{"formula": "α-cristobalite SiO2(101) with 4.9 F per nm², then modified (O replaced by 2 F: 3.7 per nm²)", "case": "recoil ejection of OSiF3 from the surface, T = 0 K, supercell area 1.63 nm², one trajectory following a 13.1 eV outward normal recoil of the whole OSiF₃ species, with its O atom 2.54 Å deeper than the topmost atom and 1 O–Si bond to the surface", "xc": "r2SCAN molecular dynamics", "restoring force on the OSiF₃ group at t = 134.38 fs [eV/Å]": 0.13}